Simulation summary

| Formula | Symmetry | Case | Theory | Result |
|---|---|---|---|---|
| ordered Ti0.5Hf0.5Si0.5Ge0.5 | Pmmm | - | PBEsol | mass per unit volume 8.298 g/cc; nearest-neighbor distance averaged over all atoms 2.630 Å; lattice parameter a 3.767 Å; lattice parameter b 4.616 Å; c lattice constant 7.528 Å; average distance from the Hf site to its 12 nearest neighbors 2.916 Å |
| ordered Sn0.5Si0.5O2 | P21 | +1.6% (100) biaxial strain | rigid-ion Morse (force field) | average in-plane stress (tensile positive) 0.303 GPa |
| Al1 Cu3 Fe1 Pd3 | P-4m2 | - | PBEsol | net magnetization 0.45 μB per atom |
| Cr1 Hf1 N2 | P4/mmm | - | PBEsol | net magnetization 0.70 μB per atom |
| InTe | - | sheet | LDA | valence band maximum below the vacuum level 5.64 eV |
| Al1 S2 Tl1 | P63/mmc | - | B3LYP | calculated direct band gap 2.532 eV |
| ordered Cs0.5K0.5GeBr3 | Pm | uniaxial [100] strain of -3% | rev-vdW-DF2 | electron effective mass m* 0.55 m_e |
| ZrTiH2 | Pmmm | +3% uniaxial strain along [010] | PBE | calculated bandgap energy 0.00 eV |